DFT results

| crystal | symmetry | case | method | result |
|---|---|---|---|---|
| ordered W₀.₂₅Mo₀.₇₅N(112̄0) slab | P6̄m2 | film 7.1 angstroms in thickness | PBE | density of states within about 0.2 eV of the Fermi level 0.582 states/eV per atom |
| HfZr2N3 | Immm | (001) surface, 4.8 Å film | vdW-DF-cx | density of states within about 0.2 eV of the Fermi level 0.623 states/eV per atom |
| SnPb(100) slab | Pmma | film 9.5 angstroms in thickness | PBEsol | density of states within about 0.2 eV of the Fermi level 0.561 states/eV per atom |
| Ba2Si3Ge | Imm2 | - | PBE+D3 | density of states within about 0.2 eV of the Fermi level 0.303 states/eV per atom |
| PbMg₂(101̄0) slab | P3̄m1 | film 11.7 angstroms in thickness | PBEsol | density of states within about 0.2 eV of the Fermi level 0.422 states/eV per atom |
| Zr₃ScSi₄(100) slab | Imm2 | film 9.5 angstroms in thickness | LDA | density of states within about 0.2 eV of the Fermi level 0.709 states/eV per atom |
| NiSi₂ | - | (111) slab, ≈12 Å thick, Si → V substitution at the outermost Si sites | WC | density of states within about 0.2 eV of the Fermi level 0.597 states/eV per atom; spin polarisation near the Fermi level 76.13 %; largest spin moment on one atom 1.223 μB |
| CuCo(112̄0) slab | R3̄m | film 7.5 angstroms in thickness | PBE+rVV10L | density of states within about 0.2 eV of the Fermi level 1.069 states/eV per atom; spin polarisation near the Fermi level -65.01 %; largest spin moment on one atom 1.841 μB |